Computed values

At the HSE06 hybrid DFT level, CoNiZn2 (P4/mmm, No. 123) shows a formation energy of 0.0 eV/atom.
According to DFT (PBEsol), Na2CuAsS4 (I-42m) has a formation energy of -0.5 eV/atom.
At the AM05 level, In2Al2N3As (C2, No. 5) (remark: doubtful: the gap is so narrow that the bands may be crossed or inverted) shows a calculated minimum direct band gap of 0.091 eV.
At the r2SCAN meta-GGA level, ordered CsBa0.25Sr0.75Bi (I-42m, No. 121) ((001) biaxial strain, ε = +1.6%) shows a cell volume per atom of 53 Å³/atom.
According to TPSS, CoB (Pnma) has a formation energy of -0.4 eV/atom.
At the r2SCAN+D3(BJ) level, ordered Hf0.5Zr0.5S2 (C2/m, No. 12) (ε_[010] = -4.5%, uniaxial) shows a calculated band gap of 0.8 eV.
According to HSE06 hybrid DFT, Mg2TiCd (P4/mmm, No. 123) (remark: not the ground state) has a calculated band gap of 0.0 eV.
At the GAM level, CrCu2ScN (P4/mmm, No. 123) shows a calculated band gap of 0.0 eV.
According to PET-MAD-S 1.6 (machine-learned potential), hexagonal WC (P-6m2, No. 187) ((11-20) biaxial strain, ε = -3%) (remark: without LO-TO splitting) has a maximum zone-center phonon frequency (no LO-TO splitting) of 658 1/cm.
According to PET-OMat-S (machine-learned potential), RbCO3 (R-3c, No. 167) has a lowest optical phonon frequency at Γ (imaginary shown as negative) of 46.35 1/cm.
According to r2SCAN meta-GGA, NaMnSe2 (I-4m2, No. 119) has a lowest optical phonon frequency at Γ (imaginary shown as negative) of 62.47 1/cm.
At the BEEF-vdW level, Sr4Zr3PbO12 (Im-3m, No. 229) (remark: without LO-TO splitting) shows a maximum zone-center phonon frequency (no LO-TO splitting) of 774 1/cm.
According to HSE06 hybrid DFT, In5GaN6 (P2/m, No. 10) has a ⟨d⟩ from the In site to its 6 NNs of 2.304 Å.
According to r2SCAN+rVV10, PbSnSSe (R3m, No. 160) (ε_[1-100] = -0.8%, uniaxial) has an energy relative to the unstrained structure of 0.260 meV atom⁻¹ and a σ_uniaxial (tensile > 0) of -0.520 GPa.
According to DFT (PBEsol), BaCu2GeSe4 (I222) (+0.75% biaxial strain in the (001) plane) has a cell volume per atom of 25 Å³/atom.
According to HSE06 hybrid DFT, KPbSb (P4/nmm, No. 129) has a calculated band gap of 0.0 eV.
According to HSE06 hybrid DFT, InSe (I4/mcm, No. 140) has a cell volume per atom of 28 Å³/atom.
At the r2SCAN meta-GGA level, ordered In0.8Ga0.2Sb (I-4, No. 82) shows a formation energy of -0.2 eV/atom.
According to MACE-MPA-0 (machine-learned potential), V2Cr3 (I4/mmm) has a bulk modulus of 243 GPa.
According to PET-OMAD-S (machine-learned potential), LaRuSn3 (I4mm, No. 107) has a Hill-averaged shear modulus GH of 15.63 GPa, an E_VRH of 44.05 GPa, a second-order elastic constant C11 of 102.5 GPa, a second-order elastic constant C12 of 70.60 GPa, a second-order elastic constant C13 of 65.62 GPa and a second-order elastic constant C33 of 118.3 GPa.
According to PBEsol+D3(BJ), ZnAgAsO4 (Cmcm, No. 63) has a calculated band gap of 0.6 eV.
At the DFT (PBEsol) level, ordered PbZnS1.5Te0.5 (P3m1, No. 156) shows a cell volume per atom of 27 Å³/atom.
According to MACE-MPA-0 (machine-learned potential), delta-Al3Ni2 (P-3m1) (-1% uniaxial strain along [11-20]) has a lowest optical phonon frequency at Γ (imaginary shown as negative) of 181.5 1/cm.
According to CHGNet 0.3.0 (machine-learned potential), NaAgAl2S4 (I-4, No. 82) ((001) biaxial strain, ε = -1%) has a lowest optical phonon frequency at Γ (imaginary shown as negative) of 44.83 1/cm.